Simulation summary

PdSnS [P2_13, No. 198] by PBEsol, with the gap widened to HSE06's => ε_∞ (scissor-corrected to the HSE06 gap) 28.5, static dielectric constant ε_0 with a scissor correction to the HSE06 gap 40.1
ordered Ga0.25Al0.75P [P-43m, No. 215] by PBEsol, with the gap widened to HSE06's => ε_∞ (scissor-corrected to the HSE06 gap) 7.8, static dielectric constant ε_0 with a scissor correction to the HSE06 gap 10.0
BaPr2PdO5 [P4/mbm, No. 127] by PBEsol, with the gap widened to HSE06's (remark: 4f levels left out) => ε_∞ (scissor-corrected to the HSE06 gap) 4.7, static dielectric constant ε_0 with a scissor correction to the HSE06 gap 30.8
B20 RuSi by PBEsol, with the gap widened to HSE06's => ε_∞ (scissor-corrected to the HSE06 gap) 29.9, static dielectric constant ε_0 with a scissor correction to the HSE06 gap 45.7
NaCd2InTe4 [I-42m, No. 121] by PBEsol, with the gap widened to HSE06's => ε_∞ (scissor-corrected to the HSE06 gap) 6.5, static dielectric constant ε_0 with a scissor correction to the HSE06 gap 9.7
Rb6AlSb3 [P2_1/m, No. 11] by PBEsol, with the gap widened to HSE06's => ε_∞ (scissor-corrected to the HSE06 gap) 6.4, static dielectric constant ε_0 with a scissor correction to the HSE06 gap 12.7
AgZn2BO4 [I-42m, No. 121] by PBEsol, with the gap widened to HSE06's => ε_∞ (scissor-corrected to the HSE06 gap) 4.1, static dielectric constant ε_0 with a scissor correction to the HSE06 gap 10.6
chalcopyrite LiInSe2 [I-42d, No. 122] by PBEsol, with the gap widened to HSE06's => ε_∞ (scissor-corrected to the HSE06 gap) 5.2, static dielectric constant ε_0 with a scissor correction to the HSE06 gap 8.2
ordered Ga0.25Al0.75N [Pm, No. 6] by PBEsol, with the gap widened to HSE06's => ε_∞ (scissor-corrected to the HSE06 gap) 4.3, static dielectric constant ε_0 with a scissor correction to the HSE06 gap 8.4
zinc blende AlAs by PBEsol, with the gap widened to HSE06's => ε_∞ (scissor-corrected to the HSE06 gap) 8.4, static dielectric constant ε_0 with a scissor correction to the HSE06 gap 10.4
Tl2PbZrSe4 [C2/c, No. 15] by PBEsol, with the gap widened to HSE06's => ε_∞ (scissor-corrected to the HSE06 gap) 11.0, static dielectric constant ε_0 with a scissor correction to the HSE06 gap 38.2
ordered In0.5Al0.5N [Pmc2_1, No. 26] by PBEsol, with the gap widened to HSE06's => ε_∞ (scissor-corrected to the HSE06 gap) 5.2, static dielectric constant ε_0 with a scissor correction to the HSE06 gap 9.8